We ran DFT (r2SCAN) on TiBeSi (space group P63/mmc) and found that its bulk modulus is 142 GPa.

We ran strained cells' levels (r2SCAN, without spin-orbit coupling) on Mg2ZnSbAs (space group P3m1) (temperature: 300, bands: hse06, carriers: electrons, doping: 19) and found that its electrons' deformation potential is 1.9 eV.

When rock-salt RbH is calculated with r2SCAN with independent particles and HSE06's gap, at 589 nm, the birefringence at 589 nm, if that lies below the direct gap is 0.000 and the refractive index at 589 nm, if that lies below the direct gap is 1.65.

When CaHf(BO3)2 (space group R-3) is calculated with DFT (r2SCAN), the energy of formation is -3.2 eV per atom.

When BiMgZnAlTe2 (space group P3m1) is calculated with r2SCAN+rVV10, the theoretical least direct gap is 0.94 eV.

We ran DFT (r2SCAN) on Ba2Zr7O16 (space group R-3) and found that its energy of formation is -3.6 eV per atom.

When the (111) face of Cu3Ga (space group Pm-3m) is calculated with DFT (r2SCAN), the surface energy is 1.2 J/m².

We ran r2SCAN, from the optical spectrum on CaScO2 (space group Fd-3m) and found that its plasma energy of the free electrons is 4.56 eV.

When HfMo2N4 (space group Pnnm) is calculated with DFT (r2SCAN), the net moment is 0.0 μB per atom.

We ran DFT (r2SCAN) on BaPd (space group P63/mmc) and found that its net moment is 0.0 μB per atom.

When CdZnSeS (space group R3m) is calculated with DFT (r2SCAN), the density is 5.00 g/cm³, the energy above competing phases is 86 meV/atom and the cohesive energy is 2.79 eV/atom.

When CaHfNi2Sb2 (space group P-4m2) (temperature: 300) is calculated with Boltzmann equation in PET-MAD, on a structure that the potential relaxed and DFT didn't, the mean lattice thermal conductivity at 300 K by the Boltzmann equation in a learned potential is 4.46 W/(m K), the lattice thermal conductivity in its best direction at 300 K by the Boltzmann equation in a learned potential is 4.82 W/(m K), the lattice thermal conductivity in its worst direction at 300 K by the Boltzmann equation in a learned potential is 3.74 W/(m K), the ratio of the best direction's lattice thermal conductivity to the worst's at 300 K by the Boltzmann equation in a learned potential is 1.29, the mean lattice thermal conductivity with one isotope of each element at 300 K by the Boltzmann equation in a learned potential is 4.55 W/(m K) and the mean width of the phonons, as a share of their frequency, at 300 K by the Boltzmann equation in a learned potential is 1.17 %.

When Ga4Al2Sb5As (space group P3m1) (start: r²SCAN, carriers: holes) is calculated with G0W0@r2SCAN, with spin-orbit coupling where it matters, averaged at 300 K, over all directions, the mean hole mass by G0W0 is 0.22 mₑ.

We ran r2SCAN+U on V4WO9 (space group P-1) and found that its bulk modulus is 114 GPa.

When anti-ThCr2Si2-type La2BiO2 is calculated with r2SCAN, for the best-conducting or the mean polarisation, the energy of the lowest plasmon for the best-conducting or the mean polarisation is 2.02 eV.

When MnPtAl (space group P63/mmc) is calculated with DFT (r2SCAN), the bulk modulus is 153 GPa.

We ran DFT (r2SCAN) on Al2Ti2TaNbO12 (space group Pma2) and found that its net moment is 0.0 μB per atom.

We ran Boltzmann equation in r2SCAN+U on MgNiO2 (space group I41/amd) (temperature: 300) and found that its mean width of the phonons, as a share of their frequency, at 300 K by the Boltzmann equation in r2SCAN+U is 1.02 % and its share of the lattice thermal conductivity that is tunnelling between modes at 300 K by the Boltzmann equation in r2SCAN+U is 1.27 %.

When chalcopyrite CuBSe2 (temperature: 300) is calculated with r2SCAN+rVV10, the lattice thermal conductivity along c at 300 K by the Boltzmann equation in r2SCAN is 8.46 W/(m K).

We ran r2SCAN+rVV10 on PbSn2TeSe2 (space group Pnma) and found that its energy of formation is -0.5 eV per atom.

We ran G0W0@r2SCAN on KB3S5 (space group P1) (gap: G0W0) and found that its theoretical least direct gap by G0W0, before the exciton is 4.37 eV.

We ran r2SCANh on c-BN and found that its net moment is 0.0 μB per atom.

We ran DFT (r2SCAN) on 2H-CuScO2 and found that its shear modulus is 49 GPa and its Young's modulus is 133 GPa.

When AlB2-type CrB2 is calculated with r2SCAN, under hydrostatic pressure, the bulk modulus under hydrostatic pressure is 222 GPa.